r2SCAN+rVV10 with HSE06 band edges predicts that a film of CaF2 (110) (Fm-3m) on Ca3WO6 (001) (P21/c) has a hole barrier from CaF2 into Ca3WO6 of -2.88 eV and an electron barrier from Ca3WO6 into CaF2 of 1.99 eV. r2SCAN with HSE06 band edges predicts that the CoAl/6H-SiC (000-1) interface (remark: this method failed its lab check) has an n-type SBH of 0.87 eV and a p-type SBH of 2.04 eV.